Calculated properties

| Crystal | Case | Functional | Remark | Result |
|---|---|---|---|---|
| rearranged form of amorphous SiO2 with F | one impact of a neutral 35 eV Ar atom, normal incidence, impact parameters 0.56 Å to F (1.4 Å deep) and 0.92 Å to Si (2.3 Å deep), slab at 0 K, depth measured from the topmost host atom, positive inward | r²SCAN molecular dynamics | the total energy wasn't well conserved; one trajectory, not a mean; a learned potential made the glass | E_k(projectile) at t = 37.8 fs 3.53 eV; E_k(projectile) at t = 53.8 fs 3.20 eV; E_k(projectile) at t = 122.9 fs 0.77 eV; E_k(projectile) at t = 211.4 fs 0.93 eV; E_k(projectile) at t = 327.9 fs 0.32 eV; E_k(projectile) at t = 453.9 fs 0.36 eV |
| fluorinated monoclinic HfO2(-111), with 18.3 F per nm² | one impact of a neutral 35 eV Ar atom, incident along the normal, aimed at a point 0.1 Å from the middle of the widest gap between the top atoms, on a line that passes 1.73 Å from F 1.0 Å above the top and 1.85 Å from F 0.3 Å above the top, slab at 0 K, depths below the host's highest atom, negative above it | r²SCAN molecular dynamics | one trajectory, not a mean | E_k(projectile) at t = 1 fs 35.03 eV; E_k(projectile) at t = 6 fs 35.01 eV; E_k(projectile) at t = 11 fs 34.61 eV; E_k(projectile) at t = 16.1 fs 32.57 eV; E_k(projectile) at t = 21.5 fs 23.72 eV; E_k(projectile) at t = 26.7 fs 4.76 eV |
| silicon (100) (clean p(2×2) buckled-dimer starting surface, added fluorine coverage 13.5 nm⁻²) | one impact of a neutral 25 eV Ar atom, incident along the normal, aimed at a point 0.1 Å from the highest Si atom, on a line that passes 1.30 Å from F 0.8 Å above the top and 1.50 Å from F 0.6 Å above the top, slab at 0 K, depths below the host's highest atom, negative above it | r²SCAN molecular dynamics | one trajectory, not a mean | E_k(projectile) at t = 60 fs 1.87 eV; E_k(projectile) at t = 81.4 fs 2.14 eV; E_k(projectile) at t = 102.4 fs 2.20 eV; E_k(projectile) at t = 123.1 fs 2.21 eV |
| graphite (0001) substrate | one impact of a neutral 36 eV Ar atom, incident along the normal, aimed at a point 0.1 Å from the highest C atom, on a line that passes 0.10 Å from C at the top and 1.36 Å from C at the top, slab at 0 K, depths below the host's highest atom, negative above it | r²SCAN molecular dynamics | one trajectory, not a mean | E_k(projectile) at t = 1 fs 36.03 eV; E_k(projectile) at t = 5.9 fs 35.79 eV; E_k(projectile) at t = 10.9 fs 33.66 eV; E_k(projectile) at t = 16.2 fs 24.30 eV; E_k(projectile) at t = 21.7 fs 10.11 eV; E_k(projectile) at t = 24.6 fs 4.92 eV |
| pristine W(100) | one impact of a neutral 8 eV He atom, incidence along the surface normal, impact parameters of 1.16 Å and 1.63 Å with respect to two first-layer W atoms, surface temperature 0 K, depth counted downward from the top host atom | r²SCAN molecular dynamics | one trajectory, not a mean | E_k(projectile) at t = 0.7 fs 7.96 eV; E_k(projectile) at t = 4 fs 7.83 eV; E_k(projectile) at t = 7.4 fs 7.49 eV; E_k(projectile) at t = 10.9 fs 6.51 eV; E_k(projectile) at t = 15.9 fs 2.25 eV; E_k(projectile) at t = 21.1 fs 0.75 eV |
| bare Cu(111) | one impact of a neutral 75 eV Ar atom, incident along the normal, aimed at a point 0.1 Å from the highest Cu atom, on a line that passes 0.10 Å from Cu at the top and 1.36 Å from Cu 2.1 Å below the top, slab at 0 K, depths below the host's highest atom, negative above it | r²SCAN molecular dynamics | the pseudopotentials make the closest collision's repulsion too high; one trajectory, not a mean | E_k(projectile) at t = 0.7 fs 75.02 eV; E_k(projectile) at t = 4.1 fs 74.96 eV; E_k(projectile) at t = 7.5 fs 74.77 eV; E_k(projectile) at t = 10.9 fs 73.53 eV; E_k(projectile) at t = 14.5 fs 58.71 eV; E_k(projectile) at t = 17 fs 16.12 eV |
| restructured model of amorphous Si₃N₄ containing NH₂ and NH | one impact of a neutral 15 eV Ar atom, incident along the normal, aimed at a point 0.1 Å from the highest Si atom, on a line that passes 0.60 Å from H 0.7 Å above the top and 0.66 Å from N at the top, slab at 0 K, depths below the host's highest atom, negative above it | r²SCAN molecular dynamics | the total energy wasn't well conserved; one trajectory, not a mean; a learned potential made the glass | E_k(projectile) at t = 51.3 fs 2.78 eV; E_k(projectile) at t = 76 fs 0.40 eV; E_k(projectile) at t = 111.7 fs 1.13 eV; E_k(projectile) at t = 134.9 fs 2.00 eV; E_k(projectile) at t = 170.3 fs 3.01 eV; E_k(projectile) at t = 186.9 fs 3.02 eV |
| bare Pt(111) | one impact of a neutral 6.8 eV Xe atom, incident at 30° from the normal, on a line that passes 1.38 Å from Pt at the top and 1.12 Å from Pt at the top, slab at 0 K, depths below the host's highest atom, negative above it | r²SCAN molecular dynamics | one trajectory, not a mean | E_k(projectile) at t = 123.2 fs 2.56 eV; E_k(projectile) at t = 153.2 fs 2.93 eV; E_k(projectile) at t = 212.2 fs 3.43 eV; E_k(projectile) at t = 241.1 fs 3.42 eV; E_k(projectile) at t = 270.2 fs 3.38 eV; E_k(projectile) at t = 328.8 fs 3.31 eV |